Calculated properties

2H-aluminium nitride, beryllium on the aluminum site adjacent to titanium on the aluminum site, charge +1, spin 1/2, about Cs symmetry, nucleus: Al with 4 N at 1.87 to 1.89 Å, 1.89 Å from the atom with the most spin by DFT-HSE06 (remark: the isotropic part lacks core polarization) => isotropic ²⁷Al hyperfine coupling a -27.7 MHz, axial ²⁷Al hyperfine coupling b (A∥ = a + 2b) 1.13 MHz
alpha-aluminum(III) oxide, carbon on the oxygen site adjacent to gallium on the aluminum site, charge -1, spin 1/2, about C1 symmetry, nucleus: Al with 5 O at 1.88 to 2.05 Å and 1 C at 1.89 Å, 1.89 Å from the atom with the most spin by r²SCAN on HSE06 geometries (remark: the isotropic part lacks core polarization) => isotropic ²⁷Al hyperfine coupling a -25.2 MHz, axial ²⁷Al hyperfine coupling b (A∥ = a + 2b) 2.78 MHz